Simulation summary

Calculations on a Ga atom (bonded to 4 O; 3.36 Å from the defect) at interstitial H (charge -1; as H on metal; nearest metals Zn at 1.6 Å, Zn at 1.8 Å, Zn at 2.6 Å, Ga at 2.9 Å and Ga at 3.4 Å) in non-crystalline In–Ga–Zn oxide with [In]:[Ga]:[Zn] = 1:3:6 with DFT-r2SCAN (remark: such values missed their lab check; a learned potential made the glass; usually not the lowest form at this charge; includes a lasting rearrangement of the glass) yield a ⁷¹Ga QCC (C_Q) of -10.6 MHz and an EFG tensor asymmetry of 0.80.
With rev-vdW-DF2, we obtain for O penetration into Ti(0001) (θ_O = 1.9 atoms/nm², lowest surface minimum → lowest subsurface minimum ≤ 2.15 Å deep) (remark: this method missed its lab check; magnetic, but relaxed without spin) an overall energy barrier without zero-point correction of 1.62 eV, a ΔZPE‡ of -0.03 eV and a prefactor of the rate constant at 300 °C of 8.3e+12 s⁻¹.
Calculations on a hollow-adsorbed C adatom with one dangling bond and three Si back-bonds near the 4H-SiC/SiO2 interface on polar faces (model 3) (0.5 Å into the amorphous SiO2 from interface 1, the Si face, (0001), of 4H-SiC against SiO2, total charge 0, reaction: C• + H2 → C-H + H) with HISS + transition-state theory with a kT/h prefactor (remark: one path at one site in one model; the products have a lower arrangement; the same calculation in HSE06 missed its lab check) yield a base-10 logarithm of the reverse rate constant (s⁻¹) including zero-point energy at 125 °C of 7.1 and a base-10 logarithm of the reverse rate constant (s⁻¹) including zero-point energy at 400 °C of 9.7.
Calculations on the product complex for the gas-phase protonolysis reaction RhF6 + HCOOH → Rh(HCOO)F5 + HF (quartet electronic state) with ωB97X-D3(BJ) yield a rhodium–fluorine distance for the bond that the reaction cleaves of 3.59 Å, a MBO of the Rh–F bond that breaks in the reaction of 0.00, a hydrogen–oxygen distance for the bond that the reaction cleaves of 2.83 Å, a MBO of the H–O bond that breaks in the reaction of 0.00, a Rh–O distance (bond formed in the reaction) of 2.06 Å and a Mayer bond order for the rhodium–oxygen bond established in the course of the reaction of 0.48.
With harmonic transition-state theory on r²SCAN+rVV10//rev-vdW-DF2, we obtain for the reaction Ir(MeCp)(cod)* → Ir(cyclo[CH2CH2CHCHCH2CHCHCH])(MeCp)* + H* on Ir(100) (cod: 1,5-cyclooctadiene) (remark: the same calculation in rev-vdW-DF2 missed its lab check on barriers; an adsorbate's ring lies on the surface, and has nearly left its metal; close to its periodic image, so may depend on the cell's size) a log10 of the backward rate constant in site⁻¹ s⁻¹ at 300 °C and unit coverages of -25.7.
Calculations on interstitial H near the interface of amorphous ZrO2 on amorphous Al2O3 (1.9 Å into the amorphous ZrO2 from interface 2, bonded to 1 O at charge +1, bonded to 2 Zr at charge -1) with TASK (remark: one site in one model; shallow levels aren't counted) yield an equilibrium trap charge state with E_F at E_v of a-ZrO2 of 1 e and a thermodynamically stable charge state for E_F at the a-ZrO2 CBM of -1 e.
With LAK ΔSCF on r²SCAN geometries, we obtain for an In atom (with a share of the trapped electrons; neighbours O at 2.16, 2.18 and 2.21 Å; nearest metal Zn at 3.06 Å; 2.33 Å from the defect) at an O vacancy holding two H (charge 0; as one H on metal and a hydroxyl; the missing O was bonded to 2 In and 1 Ga; nearest metals Ga at 1.9 Å, In at 2.3 Å, In at 2.5 Å, Zn at 3.2 Å and Zn at 3.8 Å) in non-crystalline In–Ga–Zn oxide with [In]:[Ga]:[Zn] = 5:1:6 (remark: not checked against measurements; a learned potential made the glass; it may ionize in a larger cell) an In 3d XPS binding energy shift vs. the mean over In atoms in the defect-free film of -1.03 eV.
With B2GP-PLYP-D3(BJ)//ωB97X-D3(BJ), we obtain for the gas-phase dissociative electron attachment e⁻ + MoF5(hmds) → MoF4(hmds)⁻ + F (hmds: bis(trimethylsilyl)amido) (remark: not checked against measurements) a 0 K thermochemical threshold energy of 0.84 eV.
With G0W0@ωB97X-D3(BJ)//ωB97X-D3(BJ), we obtain for gaseous HNMe2 (name: dimethylamine) an electron binding energy of occupied level 1, numbered downward from the highest with degenerate levels taken together of 9.1 eV, an electron binding energy of occupied level 2, numbered downward from the highest with degenerate levels taken together of 13.2 eV, an electron binding energy of occupied level 3, numbered downward from the highest with degenerate levels taken together of 13.3 eV, an electron binding energy of occupied level 4, numbered downward from the highest with degenerate levels taken together of 14.0 eV, an electron binding energy of occupied level 5, numbered downward from the highest with degenerate levels taken together of 15.2 eV and an electron binding energy of occupied level 6, numbered downward from the highest with degenerate levels taken together of 15.6 eV.
Calculations on the gas-phase insertion pathway from SiH2Cl2 + SiHCl to SiH2ClSiHCl2 with PBE0-D3(BJ)//ωB97X-D3(BJ) yield an enthalpy of reaction at 298 K of -200.0 kJ/mol.
Calculations on the Mg_Ni defect 3.3 Å beneath the Ni/Si-terminated (010) surface of NiSi (indices refer to a cell with b < a < c) with RPBE on rescaled rev-vdW-DF2 geometries (remark: the same calculation in rev-vdW-DF2 missed its lab check on pure metals) yield a substitution energy ΔE_sub (Mg source: solid Mg, Ni sink: bulk ferromagnetic Ni) of 2.35 eV and an impurity segregation energy, E(this site) − E(same site type 5.0 Å deep) of -0.11 eV.
With DFT-r2SCAN, we obtain for an O atom (bonded to 4 In; 2.90 Å from the defect) at an O vacancy holding one H (charge +1; as H on metal; the missing O was bonded to 3 In and 1 Zn; nearest metals In at 1.9 Å, In at 2.3 Å, In at 2.3 Å, Zn at 2.7 Å and In at 3.3 Å) in amorphous indium zinc oxide with an atomic In:Zn ratio of 2:1 (remark: such values missed their lab check; a learned potential made the glass) a ¹⁷O quadrupolar coupling constant C_Q of 3.34 MHz and an EFG tensor asymmetry of 0.54.
With r²SCAN + one-dimensional multiphonon theory with HSE06 coupling, we obtain for a vacancy of O next to interstitial H in monoclinic HfO2 (P21/c) (on the O site with 3 Hf neighbours at a mean 2.08 Å, net spin 0 μB at charge +3 and 1 μB at charge +2) (remark: one charge is never the lowest (negative U); the pair isn't bound at some charges; from an extrapolated curve; other routes probably dominate; such values missed their lab check badly, and real capture can be far faster) a direct multiphonon-emission cross section for conduction-band electron capture at room temperature, q = +3 of 4e-15 cm².
With HSE06 ΔSCF on r²SCAN+rVV10 geometries, we obtain for a surface O atom (bonded to 2 Ga, and to Al of the adsorbate; level with the adsorbate-free surface's top heavy atom) beside reacted AlCl3 (split into AlCl2 (on Ga and O) and Cl (on Ga)) on adsorbate-free β-Ga2O3(010) (adsorbed at a surface density of 0.73 × 10¹⁴ per cm²) (remark: its lab check passed, but had no case like this; the surface is metastable, as it has a lower form; other products may be lower) an O 1s core-level binding energy (CLBE, from the surface's pre-adsorption vacuum level, aligned to one measured peak) of 537.11 eV and an O 1s chemical shift referenced to the substrate's own O 1s line of 0.81 eV.
With rev-vdW-DF2, we obtain for SiH3Cl/iPr-dad-covered CoSi2(111) (Si-terminated, 0.7 iPr-dad/nm²) (1.49 nm² cell, iPr-dad: 1,4-diisopropyl-1,4-diazabutadiene) (remark: this method missed its lab check on clean surfaces) an E_ads (negative if bound) of -0.39 eV.
With HSE06 on r²SCAN geometries, we obtain for an In atom (bonded to 5 O; to 6 O without the defect; 2.56 Å from the defect) at an O vacancy with one H 2.7 Å away (charge -1; as H on metal; the missing O was bonded to 4 In; the metals nearest to the vacant site are In at 1.9 Å, In at 2.3 Å, In at 2.6 Å, In at 2.7 Å and In at 2.8 Å) in amorphous In-Ga-Zn oxide (In:Ga:Zn = 3:1:1) (remark: such values missed their lab check, which had only other elements; a learned potential made the glass; it may ionize in a larger cell; metals trap two of the electrons, and in HSE06 such forms are almost never as stable as charge +1) a nuclear quadrupole interaction constant C_Q(¹¹⁵In) of -289 MHz.
With DFT-r2SCAN, we obtain for an O atom (bonded to 4 In; 2.53 Å from the defect) at an O vacancy holding two H (charge 0; as two H on metals; the missing O was bonded to 1 In and 3 Zn; nearest metals Zn at 1.8 Å, In at 1.8 Å, Zn at 2.2 Å, Zn at 2.7 Å and In at 3.2 Å) in amorphous In-Zn oxide (In:Zn = 1:2) (remark: such values missed their lab check; a learned potential made the glass) a ¹⁷O quadrupolar coupling constant C_Q of -1.93 MHz and an EFG tensor asymmetry of 0.41.
Calculations on randomly distributed Co_Cu substitutional defects in copper dialuminide (I4/mcm, tetragonal) (36% of Cu sites, equivalent to 11.9 per 100 total lattice sites, no thermal vibrations, isotropic average) with PBEsol + Kubo-Greenwood yield a ρ_res of 21.6 uOhm cm and a specific residual resistivity of the defects ρ_0/c of 1.8 μΩ cm per % of sites.
Calculations on the reaction ZrCp(NMe2)3 → Zr(C5H5)(NMe2)2* + NMe2* (dissociative adsorption) on bare, siloxane-bridged (0001) surface of α-quartz SiO2 (1.44 nm² supercell) with HSE06-D3(BJ)//r²SCAN+rVV10 (remark: r2SCAN+rVV10 missed its lab check on barriers; may be largely strain; the saddle may be that of another motion) yield a transition-state energy above the adsorbed reactants of 2.97 eV, an energy of the transition state with respect to the infinitely separated reactants of 2.13 eV and an overall reaction barrier, taken as the largest uphill energy difference from any earlier to any later state of 2.97 eV.
With DFT-HSE06, we obtain for N on O's site next to interstitial H in wurtzite ZnO (P63mc) (net spin 1 μB at charge +3 and 0 μB at charge +2) (remark: one charge is never the lowest (negative U); the pair isn't bound at some charges; such energies were too low in their lab check) a vertical emission energy for recombination of a conduction band electron with the defect in charge state +3 of 0.90 eV and a vertical hole photoionization energy of the defect in charge state +3 of 1.65 eV.
With DFT-r2SCAN, we obtain for an O atom (bonded to 1 In and 2 Ga; 3.20 Å from the defect) at an O vacancy holding one H (charge -1; as H on metal; the missing O was bonded to 1 In and 2 Ga; nearest metals In at 1.5 Å, Ga at 2.1 Å, Ga at 2.1 Å, In at 3.2 Å and Ga at 3.4 Å) in amorphous In-Ga oxide (In:Ga = 2:1) (remark: such values missed their lab check; a learned potential made the glass; the structure isn't a minimum in HSE06; it may ionize in a larger cell; metals trap two of the electrons, and in HSE06 such forms are almost never as stable as charge +1) a ¹⁷O quadrupolar coupling constant C_Q of 5.35 MHz and an EFG tensor asymmetry of 0.63.
Calculations on an ordered monolayer of the thiol C8H18S (R-SH → RS* + H*, R = octyl, H* on a surface anion) on bare (100) surface of MgO (molecules packed at 3.79 per nm², 1 to a cell) with rev-vdW-DF2 (remark: this kind of calculation missed its lab check; such changes were mostly too negative; protons moved, so the layer isn't quite the equation's product) yield a work function shift relative to the uncoated surface, from the vacuum potential step in the absence of band bending of -0.96 eV.
Calculations on carbon-doped c-BN (F-43m) (C on 6.25% of N sites, 5.3×10²¹ C atoms per cm³) (periodically doped with neutral impurities, r2SCAN cell parameters from before doping, excluding SOC) with TASK on r²SCAN geometries (remark: the same calculation in HSE06 missed its lab check) yield a Drude effective mass for an equal density of holes in the rigid bands of the undoped host of 0.723 mₑ and a bare plasma energy for the same number of holes in the rigid bands of the undoped host of 3.18 eV.
With r²SCAN+rVV10 on rescaled r²SCAN geometries, we obtain for the V_Co–B complex in cobalt monosilicide (P213, cubic) (remark: not checked against measurements) a log₁₀(N_vac/N_host) for a trapped B fraction of 0.5 at T = 100 °C of -8.1, a log₁₀(N_vac/N_host) for a trapped B fraction of 0.5 at T = 400 °C of -5.1 and a log₁₀(N_vac/N_host) for a trapped B fraction of 0.5 at T = 800 °C of -3.7.
With ωB97X-D3(BJ), we obtain for the gas-phase protolysis NiCp2 + HBr → NiCpBr + CpH a ΔS_act at 298 K and 1 bar (triplet PES, separated reactants as reference) of -131.4 J/(mol K) and a zero-point energy contribution to the activation enthalpy relative to the separated reactants on the triplet pathway of 1.4 kJ/mol.
Calculations on an O atom (bonded to 4 In at 2.10 to 2.46 Å) in amorphous indium gallium oxide with an atomic In:Ga ratio of 3:1 (defect-free, melt-quenched sample 5) with HSE06 on r²SCAN geometries (remark: such values missed their lab check; a learned potential made the glass) yield a ¹⁷O quadrupolar coupling constant C_Q of -2.27 MHz.
With transition-state theory with Eckart tunneling on ωB97M-V//ωB97X-D3(BJ), we obtain for the gas-phase silylation Cu(iPr-amd) + Si2Cl6 → Cu(SiCl3) + SiCl3N(C(CH3)(NCH(CH3)2))(CH(CH3)2) (iPr-amd: N,N'-diisopropylacetamidinate) (remark: not checked against measurements; in ωB97M-V at 300 °C it's limited by collisions, so only an upper bound; overstated, as the saddle lies below the reactants; the pair may be trapped as a complex) a log10 P_rxn (per collision, T = 100 °C, high-pressure limit) of 0.0, a log10 P_rxn (per collision, T = 200 °C, high-pressure limit) of 0.0, a log10 P_rxn (per collision, T = 300 °C, high-pressure limit) of 0.0 and a log10 P_rxn (per collision, T = 400 °C, high-pressure limit) of 0.0.
Calculations on a Zn atom (bonded to 5 O; 3.99 Å from the defect) at an O vacancy (charge 0; the missing O was bonded to 1 Ga and 2 Zn; nearest metals Zn at 1.6 Å, Zn at 1.6 Å, Ga at 2.4 Å, Zn at 2.7 Å and Zn at 2.8 Å) in amorphous Ga-Zn oxide (Ga:Zn = 1:5) with DFT-r2SCAN (remark: such values missed their lab check; a learned potential made the glass) yield a ⁶⁷Zn NQCC (C_Q) of -22.6 MHz and an EFG tensor asymmetry of 0.73.
Calculations on (Zn, Si) co-doped layered hexagonal GaN with 8.33% Zn and 8.33% Si on the cation sites, layers held flat (in-plane lattice fixed to that of wurtzite (0001) at 0% biaxial strain, one Ga40Zn4Si4N48 special quasirandom structure) with DFT-r2SCAN (remark: not checked against measurements) yield an energy relative to the wurtzite film of 547.8 meV per formula unit.
Calculations on SiH2Cl2* → SiHCl2* + H* on F-precovered, Si-terminated NbSi2(10-12) (16.3 F/nm²) (surface cell area 1.53 nm²) with harmonic transition-state theory on RPBE//rev-vdW-DF2 (remark: the layer has a lower arrangement that the search missed; the surface itself rearranges; counts from the reactant's rearranged layer; may include a further rebuilding of the surface; no saddle, and the path may rise further) yield a log10 of the probability of reaction per impinging gas molecule at 300 °C, provided the layer does not block it of -20.3.
Calculations on the reaction Te-O + H2O → Te-OH + H-O of one molecule with one Te-O bond in amorphous TeO2 (at one 2.13 Å bond picked as typical, with the attacked Te bonded to 4 O, and the leaving O to 2 Te at an angle of 132° to the bond) with r²SCAN on r²SCAN+rVV10 geometries (remark: barely checked against measurements; a learned potential made the glass; other bonds change too; probably about 0.2 eV too low, to judge by coupled cluster on molecules) yield a reaction barrier measured from the molecule's most stable state beside the bond of 1.27 eV.
With DFT-HSE06, we obtain for an added N atom (bonded to 4 Al at 1.84 to 1.86 Å; 2.1 Å into the amorphous Al2O3 from the interface) at an O vacancy with 2 N in place of 2 O beside it (charge 0; 0.7 Å into the amorphous Al2O3 from the interface) in a stack of amorphous Al2O3 film on amorphous InGaZn4O7 (remark: one small model of the interface; includes a wider rearrangement of the stack; atoms move off their sites) an IAO-derived net atomic charge q(N) in the ground state of -1.16 e.